Simulation summary

Within r²SCAN on r²SCAN+rVV10 geometries, a surface O atom (bonded to 3 Hf; 3.2 Å below the adsorbate-free surface's top heavy atom; one of 2 alike) beside intact adsorbed Sn(NMe2)4 on monoclinic HfO2 (-111) surface after fluorination (18.3 × 10¹⁴ F atoms/cm²) (surface coverage 0.76 nm⁻²) (remark: the surface is metastable, as it has a lower form; a bond of the surface opens) is found to have a ground-state QTAIM charge of O of -1.26 e, a QTAIM charge of O in the presence of the core hole, including the hole's charge of -0.76 e and a full span of initial-state O 1s XPS shifts within the set of like atoms (highest − lowest) of 0.11 eV.
A pair made of a nitrogen atom occupying an oxygen lattice site and a silicon atom occupying a hafnium lattice site (N_{O}–Si_{Hf}) in Hf1 O4 Zr1 (Pc) (polar orthorhombic phase, alternating Hf/Zr (001) layers, charge state +3, O site coordinated by 2 Hf (2.04–2.13 Å) and 1 Zr (2.17 Å)) was studied in r2SCAN, where its atoms-in-molecules (AIM) charge of one oxygen atom 2.9 Å from the defect's center equals -1.31 e, its atoms-in-molecules (AIM) charge of one oxygen atom 3.2 Å from the defect's center equals -1.32 e, its atoms-in-molecules (AIM) charge of one zirconium atom 3.3 Å from the defect's center equals 2.65 e, its atoms-in-molecules (AIM) charge of one hafnium atom 3.3 Å from the defect's center equals 2.63 e, its atoms-in-molecules (AIM) charge of one oxygen atom 3.5 Å from the defect's center equals -1.34 e and its atoms-in-molecules (AIM) charge of one zirconium atom 3.5 Å from the defect's center equals 2.69 e.
Within r²SCAN on r²SCAN+rVV10 geometries, a surface O atom (bonded to H and Ga, and to Ga of the adsorbate; donating an H bond to O; 0.5 Å below the adsorbate-free surface's top heavy atom; one of 2 alike) beside the adsorbed product of the step O-H* + O-GaMe2* → (O)2GaMe* + CH4 (earlier: GaMe3 binds at O-H and loses Me as CH4) on hydroxylated β-Ga2O3(010), with 5.8 terminal OH and 5.8 bridging OH per nm² (coverage 0.73 per nm²) (remark: the product may have lower forms) is found to have a ground-state QTAIM charge of O of -1.35 e and a QTAIM charge of O in the presence of the core hole, including the hole's charge of -0.84 e.
A surface O atom (bonded to 3 Al, and to Ta of the adsorbate; 0.2 Å above the adsorbate-free surface's top heavy atom) beside intact adsorbed Ta(NtBu)(NEt2)3 on bare α-Al2O3(0001) (coverage 0.73 per nm²) was studied in r²SCAN on r²SCAN+rVV10 geometries (remark: partly dissociated, with a bond stretched by over 18%), where its ground-state QTAIM charge of O equals -1.57 e and its QTAIM charge of O in the presence of the core hole, including the hole's charge equals -0.93 e.
A surface O atom (bonded to Si, and to Ge of the adsorbate; 0.3 Å below the adsorbate-free surface's top heavy atom) beside the adsorbed product of the step O-GeCl3* + Sb(SiMe3)3 → O-GeCl2(Sb(SiMe3)2)* + SiMe3Cl (earlier: GeCl4 binds at O-H and loses Cl as HCl) on α-cristobalite SiO2(101) surface with 4.9 single silanol groups per nm² (surface coverage 0.61 nm⁻²) was studied in r²SCAN on r²SCAN+rVV10 geometries (remark: the product may have lower forms), where its ground-state QTAIM charge of O equals -1.46 e.
Within r2SCAN, a pair made of an aluminum atom occupying a lanthanum lattice site and the oxygen vacancy (Al_{La}–V_{O}) in A-type La2O3 (charge 0, on the O site with 4 La at 2.37 to 2.45 Å, atom: O with 5 La at 2.38 to 2.87 Å, 3.4 Å from the defect) is found to have an O Bader charge q (ground state) of -1.41 e and a change in O Bader charge relative to the perfect crystal of 0.03 e.
A pair made of an aluminum atom occupying a zinc lattice site and a copper atom occupying a zinc lattice site (Al_{Zn}–Cu_{Zn}) in wurtzite ZnO (P63mc) (charge 0, atom: O with 1 Al at 1.75 Å and 2 Zn at 1.96 to 1.97 Å, 1.7 Å from the defect) was studied in r2SCAN, where its O Bader charge q (ground state) equals -1.45 e and its change in O Bader charge relative to the perfect crystal equals -0.18 e.
A surface O atom (bonded to H and Al, and to Hf of the adsorbate; donating an H bond to O; 0.1 Å above the adsorbate-free surface's top heavy atom) beside intact adsorbed Hf(NMe2)4 on AlN(0001), with OH on three in four of the top Al atoms and H2O on the rest (coverage 1.00 per nm²) was studied in r²SCAN on r²SCAN+rVV10 geometries (remark: the slab has an unscreened polarization field; the surface is metastable, as it has a lower form; at best metastable, as a reacted form is lower), where its ground-state QTAIM charge of O equals -1.51 e and its QTAIM charge of O in the presence of the core hole, including the hole's charge equals -0.92 e.
Within r²SCAN on r²SCAN+rVV10 geometries, a surface O atom (bonded to H and Si, and to Al of the adsorbate; donating an H bond to N; 0.1 Å below the adsorbate-free surface's top heavy atom) beside intact adsorbed AlEt3 on β-Si3N4(0001) (6.0 OH/nm², 6.0 NH/nm²) (surface coverage 0.67 nm⁻²) (remark: the surface is metastable, as it has a lower form) is found to have a ground-state QTAIM charge of O of -1.56 e and a QTAIM charge of O in the presence of the core hole, including the hole's charge of -0.94 e.
A pair made of the oxygen vacancy and the oxygen vacancy (V_{O}–V_{O}) in rhombohedral LaAlO3 (R-3c) (charge 0, atom: O with 2 Al at 1.89 to 1.92 Å and 4 La at 2.57 to 2.79 Å, 2.7 Å from the defect) was studied in r2SCAN (remark: the vacancy's electrons may be shared out unevenly), where its O Bader charge q (ground state) equals -1.58 e and its change in O Bader charge relative to the perfect crystal equals -0.03 e.